According to r2SCAN, HfHgCu4 (F-43m, no. 216) has a lowest optical phonon at the zone centre (negative if imaginary) of 106.9 cm⁻¹. At the HSE06 level, MgZn3S4 (P3m1, no. 156) shows a lowest optical phonon at the zone centre (negative if imaginary) of 53.79 cm⁻¹.